Simulation summary

When the point defect Cl_O in rhombohedral tricalcium silicate [R3m] (3a (0, 0, 0.83), allowed μi giving the lowest defect ΔHf) is calculated with r²SCAN with HSE06 band edges (remark: further charges may be stable; The perfect crystal gains by a distortion that a defect or a carrier set off in another calculation, so it is probably unstable at 0 K, and these numbers are for the undistorted form), the formation energy with Fermi level at valence band top (charge +1) is -1.96 eV and the formation energy with Fermi level at valence band top (charge 0) is 2.79 eV.

When the point defect V_P in orthorhombic CoPSe (cobalt phosphoselenide) [Pbca] (growth conditions most conducive to defect formation) is calculated with r²SCAN with HSE06 band edges, the formation energy with Fermi level at valence band top (charge -1) is 2.87 eV and the formation energy with Fermi level at valence band top (charge -2) is 3.68 eV.

We ran r²SCAN with HSE06 band edges on the point defect P_S in rock-salt cadmium sulfide [Fm-3m] (growth conditions most conducive to defect formation) and found that its formation energy with Fermi level at valence band top (charge +3) is -0.96 eV, its formation energy with Fermi level at valence band top (charge 0) is 1.32 eV and its formation energy with Fermi level at valence band top (charge -1) is 2.20 eV.

We ran r²SCAN+rVV10 with HSE06 band edges on Sn on Bi's site in Ba2BiInS5 [Cmc21] (in the growth that favours it most) (remark: further charges may be stable) and found that its formation energy with Fermi level at valence band top (charge +1) is -0.91 eV, its formation energy with Fermi level at valence band top (charge 0) is 0.49 eV and its formation energy with Fermi level at valence band top (charge -1) is 1.77 eV.